Calculated properties

When Li2IrCu [P-6m2] is calculated with r²SCAN, the mean atomic volume is 13.1 A^3/atom.
We ran r2SCAN+rVV10 on KBrCl4 [I4/mcm] and found that its mean atomic volume is 28.8 A^3/atom.
When ZnLi2TeS [P3m1] is calculated with r²SCAN, the mean atomic volume is 20.3 A^3/atom.
We ran r2SCAN+rVV10 on Hg3Ga2Te5Br2 [P1] and found that its mean atomic volume is 33.1 A^3/atom.
When ScIrSb [Pnma] is calculated with r²SCAN, the mean atomic volume is 19.4 A^3/atom.
When MoTa4C5 [I4/m] is calculated with r²SCAN, the mean atomic volume is 11.0 A^3/atom.
When Nb2Sn3CdBa6O18 [I4mm] is calculated with r²SCAN, the mean atomic volume is 14.3 A^3/atom.
We ran r²SCAN on BiLi7O6 [R3m] and found that its mean atomic volume is 10.6 A^3/atom.
When SnHg4Mg3 [P4/mmm] is calculated with r²SCAN, the mean atomic volume is 21.9 A^3/atom.
When CdBaSbCl [P4/nmm] is calculated with r²SCAN, the mean atomic volume is 30.6 A^3/atom.
When NaScZr2N4 [R-3m] is calculated with r²SCAN, the mean atomic volume is 12.5 A^3/atom.
When PbSnS2 [R-3m] is calculated with r²SCAN, the mean atomic volume is 25.6 A^3/atom.